PBEsol on rescaled r2SCAN geometries gives (111) cleavage through a layer of substitutional Pb on Rh sites in Rh [Fm-3m] (4.0 Pb atoms/nm² (1 per 4 primitive surface cells), charge-neutral supercell, cleaved between atomic layers 2.19 Å apart) (remark: not checked against measurements; may be of another magnetic state) a relaxed work of separation (both faces together) of 3.40 J/m².